First-principles data

With binary-encounter-Bethe (BEB) theory on G0W0 levels//ωB97X-D3(BJ), we obtain for gaseous Zn(acac)2 (name: bis(acetylacetonato)zinc) (remark: not checked against measurements) an electron ionization (EI) cross-section peak energy of 86 eV.